First-principles data

r2SCAN meta-GGA gives a Sb substitutional on Zn in wurtzite ZnO (P6_3mc, No. 186) (total magnetization (μB): 0 for q = +3, 1 for q = +2, metastable minimum for q = +2) (remark: one charge is never the lowest (negative U); from an extrapolated curve; such values missed their lab check) a structural relaxation energy of the q = +2 state from the atomic positions of the q = +3 state of 0.51 eV and a Huang–Rhys factor on the q = +2 potential energy surface, starting from the q = +3 structure of 13. r2SCAN+rVV10 predicts that a parallel bilayer of GaSe-type AlS on GaS with its upper layer shifted 1/6 of the cell's long diagonal from AbbA AbbA stacking (sites lettered from the bottom, anions in capitals, strained to a common lattice, AbbA BccB is at 1/3) (remark: not checked against measurements) has an E_rel (reference: AbbA BccB stacking) of 36.54 meV per unit cell, a distance from the top atomic plane of the lower layer to the bottom atomic plane of the upper layer of 3.571 Å and a potential step (top vacuum minus bottom vacuum) of 15.9 mV. HSE06 hybrid DFT gives a Sr substitutional on Al in wurtzite AlN (total magnetization (μB): 3 for q = +2, 2 for q = +1, metastable minimum for q = +1) (remark: the spin is unsure; the carrier changes its orbital on the way; such barriers missed their lab check, and real ones can be far lower) a classical hole-capture energy barrier from the crossing of the configuration-coordinate curves, initial charge +1 of 0.09 eV and a Marcus barrier for hole capture in charge state +1 of 0.07 eV. harmonic transition-state theory on r2SCAN+rVV10//rev-vdW-DF2 gives N2H4(a) → NH2NH(a) + H(a) on the Ru(0001) surface with a preadsorbed chlorine density of 5.9 atoms/nm² (1.02 nm² surface supercell) (remark: the same calculation in rev-vdW-DF2 missed its lab check on clean surfaces' barriers) a 200 °C forward rate constant, log10(k/s⁻¹) of 2.2, a 300 °C forward rate constant, log10(k/s⁻¹) of 4.2, a 400 °C forward rate constant, log10(k/s⁻¹) of 5.6 and a log10 of the backward rate constant in site⁻¹ s⁻¹ at 300 °C and unit coverages of 3.2. harmonic transition-state theory on r2SCAN+rVV10//rev-vdW-DF2 gives the reaction SiCl4* → SiCl3* + Cl* on Si-terminated CoSi2(111) precovered with 0.7 iPr-dad per nm² (1.49 nm² cell, iPr-dad: 1,4-diisopropyl-1,4-diazabutadiene) (remark: the same calculation in rev-vdW-DF2 missed its lab check on clean surfaces' barriers; may be too fast, as any rise to the separated fragments isn't counted) a 200 °C forward rate constant, log10(k/s⁻¹) of 0.5, a 300 °C forward rate constant, log10(k/s⁻¹) of 2.6, a 400 °C forward rate constant, log10(k/s⁻¹) of 4.0 and a log10 of the unblocked reaction probability per gas-surface encounter at 300 °C (no blocking by the layer) of -8.8. HSE06 hybrid DFT gives a Pd substitutional on Al in ordered In0.5Al0.5P (P-4m2, No. 115) a Pd–P nearest-neighbour bond length for charge -2 of 2.39 Å and a Pd off-site displacement, q = -2 of 0.01 Å. HSE06 hybrid DFT gives an interstitial Ni atom in luzonite Ga0.75Al0.25As (ordered alloy) (remark: a lower state may be missing; less sure for a partly filled d or f shell; this method missed its lab check) an ε(1+/0) − Ev of 0.74 eV and an Ec − ε(1+/0) of 0.93 eV. rev-vdW-DF2 predicts that the reaction Ir(CH2CHCHCH2)(Cp)* → Ir(cyclo[CCHCHCHCH])(CH2CHCHCH2)* + H* on Ir(211) precovered with 7.7 CO per nm² (1.82 nm² surface supercell) (remark: this method missed its lab check on clean surfaces' barriers) has an activation barrier relative to the adsorbed reactant of 1.06 eV, a TS energy vs. gas-phase reactant of -1.81 eV and a ΔETS relative to the clean surface (gas-phase reference for both) of 2.34 eV.